First-principles data

Mg2Cd3Se5 (I-4m2) was studied in r²SCAN, where its hydrostatic piezoelectric coefficient equals 0.0 pC/N, its largest piezoelectric shear coefficient equals 8.9 pC/N, its largest coupling of a shear thickness vibration equals 2.2 % and its sensing figure of a clamped film equals 2.8 GV/m.
Within r2SCAN+rVV10, the lutetium aluminum oxide Lu3AlO6 (Cmc21, orthorhombic) is found to have a hydrostatic piezoelectric coefficient of 0.0 pC/N, a least principal strain coefficient in a field along the polar axis of -1.4 pC/N, a largest piezoelectric shear coefficient of 6.6 pC/N and a largest coupling of a shear thickness vibration of 2.3 %.
Within r²SCAN, Na2HgSiO4 (I-42m, tetragonal) is found to have a hydrostatic piezoelectric coefficient of 0.0 pC/N, a largest piezoelectric shear coefficient of 23.3 pC/N and a largest coupling of a shear thickness vibration of 17.2 %.
the mercury beryllium telluride Hg2BeTe3 (Cmc21, orthorhombic) was studied in r²SCAN, where its hydrostatic piezoelectric coefficient equals 0.74 pC/N, its least principal strain coefficient in a field along the polar axis equals -0.5 pC/N, its largest piezoelectric shear coefficient equals 6.4 pC/N and its largest coupling of a shear thickness vibration equals 0.5 %.
Within r²SCAN, the cadmium beryllium sulfide CdBeS2 (Pna21, orthorhombic) is found to have a hydrostatic piezoelectric coefficient of 0.7 pC/N, a least principal strain coefficient in a field along the polar axis of -2.2 pC/N, a largest piezoelectric shear coefficient of 6.31 pC/N and a largest coupling of a shear thickness vibration of 1.4 %.
MgCd2Se2S (Cmc21, orthorhombic) was studied in r²SCAN, where its hydrostatic piezoelectric coefficient equals 0.2 pC/N, its least principal strain coefficient in a field along the polar axis equals -3.9 pC/N, its largest piezoelectric shear coefficient equals 11.8 pC/N, its largest coupling of a shear thickness vibration equals 3.5 % and its sensing figure of a clamped film equals 4.2 GV/m.
LaYO2(O2) (Cm, monoclinic) was studied in r²SCAN, where its hydrostatic piezoelectric coefficient equals 0.83 pC/N, its largest piezoelectric shear coefficient equals 5.9 pC/N and its largest coupling of a shear thickness vibration equals 0.9 %.
lanthanum yttrium oxide (LaYO3) (R3c, rhombohedral) was studied in r²SCAN, where its hydrostatic piezoelectric coefficient equals 8.1 pC/N, its least principal strain coefficient in a field along the polar axis equals -0.9 pC/N, its largest piezoelectric shear coefficient equals 8.4 pC/N and its largest coupling of a shear thickness vibration equals 2.2 %.
Within r²SCAN, ZnO (F-43m) is found to have a hydrostatic piezoelectric coefficient of 0.0 pC/N, a largest piezoelectric shear coefficient of 12.8 pC/N and a largest coupling of a shear thickness vibration of 11.8 %.
Within r2SCAN+rVV10, barium zincate (BaZnO2) (P3121, trigonal) is found to have a hydrostatic piezoelectric coefficient of 0.0 pC/N, a largest piezoelectric shear coefficient of 23.6 pC/N and a largest coupling of a shear thickness vibration of 13.7 %.
the magnesium gallium tin nitride MgGa2SnN4 (I-42m, tetragonal) was studied in r²SCAN, where its hydrostatic piezoelectric coefficient equals 0.0 pC/N, its largest piezoelectric shear coefficient equals 4.4 pC/N and its largest coupling of a shear thickness vibration equals 2.6 %.
Within r²SCAN, the bismuth vanadium oxide Bi24V2O41 (P222, orthorhombic) is found to have a hydrostatic piezoelectric coefficient of 0.0 pC/N, a largest piezoelectric shear coefficient of 51.4 pC/N and a largest coupling of a shear thickness vibration of 3.7 %.
Within r²SCAN, aluminum monosulfide (AlS) (R3m, rhombohedral) is found to have a hydrostatic piezoelectric coefficient of 0.4 pC/N, a least principal strain coefficient in a field along the polar axis of 0.0 pC/N, a largest piezoelectric shear coefficient of 2.3 pC/N and a largest coupling of a shear thickness vibration of 0.2 %.
AgGaGeO4 (R3c, rhombohedral) was studied in r²SCAN, where its hydrostatic piezoelectric coefficient equals 3.0 pC/N, its least principal strain coefficient in a field along the polar axis equals -2.64 pC/N, its largest piezoelectric shear coefficient equals 13.2 pC/N and its largest coupling of a shear thickness vibration equals 6.9 %.
Ag2ZnGeS4 (Pmn21, orthorhombic) was studied in r²SCAN, where its hydrostatic piezoelectric coefficient equals 0.2 pC/N, its least principal strain coefficient in a field along the polar axis equals -4.5 pC/N, its largest piezoelectric shear coefficient equals 13.8 pC/N and its largest coupling of a shear thickness vibration equals 3.8 %.
Within r2SCAN+rVV10, Ag2ZnSiO4 (Pc, monoclinic) is found to have a hydrostatic piezoelectric coefficient of 1.6 pC/N, a largest piezoelectric shear coefficient of 29.2 pC/N and a largest coupling of a shear thickness vibration of 14.9 %.